{"compound": "CoCaSi(100) slab", "space_group": "P4/nmm, No. 129", "system": "5.8 Å film", "method": "HSE06", "work function [eV]": 2.82}
{"compound": "ZnCs2Po2", "space_group": "C2/c, No. 15", "method": "HSE06", "calculated widest gap near the Fermi level [eV]": 2.191, "calculated gap between filled and empty levels [eV]": 2.191}
{"compound": "GaPd9Ta2", "space_group": "P4/mmm, No. 123", "system": "neutral palladium-site vacancy (site 3 of 4), 24-atom cell", "method": "r²SCAN", "density of states within about 0.4 eV of the Fermi level [states/eV per atom]": 0.604}
{"compound": "Au4ScCa", "space_group": "P4/mmm, No. 123", "system": "lithium-on-gold substitution (next to 5 Au, 4 Ca and 1 Sc), 1 in 16", "method": "r²SCAN", "density of states within about 0.4 eV of the Fermi level [states/eV per atom]": 0.452}